First-principles data

1. MnV$_3$ (space group Pm$\bar{3}$n): DFT (r2SCAN) interband part of Im ε(ω) at a photon energy of 0.5 eV 89, interband part of Im ε(ω) at a photon energy of 0.75 eV 83, interband part of Im ε(ω) at a photon energy of 1 eV 60, interband part of Im ε(ω) at a photon energy of 1.25 eV 53, interband part of Im ε(ω) at a photon energy of 1.5 eV 52, interband part of Im ε(ω) at a photon energy of 2 eV 29
2. Bi$_2$ZrHf$_3$As$_2$ (space group P3m1): DFT (r2SCAN) shear modulus G 59.7 GPa, modulus of elasticity in tension 152 GPa, Poisson ratio 0.27, calculated density 11 g/cm3, bulk modulus (K) 111 GPa, universal anisotropy index A^U 1.0
3. IrRhLa$_6$ (space group P$\bar{3}$1c): DFT (r2SCAN) interband part of Im ε(ω) at a photon energy of 0.5 eV 64, interband part of Im ε(ω) at a photon energy of 0.75 eV 48, interband part of Im ε(ω) at a photon energy of 1 eV 39, interband part of Im ε(ω) at a photon energy of 1.25 eV 31, interband part of Im ε(ω) at a photon energy of 1.5 eV 25, interband part of Im ε(ω) at a photon energy of 2 eV 15
4. C7H19Cl2IrOP2 (space group Pc): r2SCAN+rVV10 mean Ir Bader volume 17.0 Å^3, mean H Bader volume 7.0 Å^3, mean C Bader volume 12.2 Å^3, mean P Bader volume 9.3 Å^3, mean O Bader volume 20.6 Å^3, mean Cl Bader volume 31.5 Å^3